Compound  Space group  Case  Functional  Remark  Result
amorphous In-Ga-Zn oxide (In:Ga:Zn = 5:1:6)  -  In atom (with a share of the trapped electrons; neighbours O at 2.10, 2.21, 2.26 and 2.60 Å; nearest metal In at 2.86 Å; 4.55 Å from the defect) at interstitial H (charge -1; as a hydroxyl; nearest metals Zn at 2.4 Å, Zn at 2.5 Å, In at 2.6 Å, In at 2.6 Å and In at 3.1 Å)  LAK on r2SCAN geometries  such values missed their lab check, which had only other elements; a learned potential made the glass; it may ionize in a larger cell; metals trap two of the electrons, and in HSE06 such forms are almost never as stable as charge +1; includes a lasting rearrangement of the glass  quadrupole coupling C_Q of ¹¹⁵In -337 MHz; field-gradient asymmetry η 0.15
the gas-phase dissociative electron attachment e⁻ + GeOI → GeI⁻ + O  -  -  CCSD(T)//ωB97X-D3(BJ)  not checked against measurements  thermochemical threshold energy at 0 K 2.69 eV
WSi2  I4/mmm, No. 139  Ni_W, rich limits set by the pure elements or spontaneous vacancies, ignoring other compounds  optB86b-vdW on r2SCAN geometries  not checked against measurements; may not be converged with the cell's size  solution energy (W-rich, Ni from bulk Ni) 1.66 eV; solution energy (Si-rich, Ni from bulk Ni) 0.74 eV
tetragonal (P42/nmc) ZrO2 with La on 12.5% of the cation sites and compensating vacancies on 3.12% of the O sites, with the dopants clustered on neighbouring sites  -  stress-free, Zr28La4O62 cell  DFT-LDA  not checked against measurements  mean optical permittivity 5.46